Calculated properties

1. Ca1 Mg2 Sb2 in P-3m1: HSE06@PBE calculated smallest direct gap 1.985 eV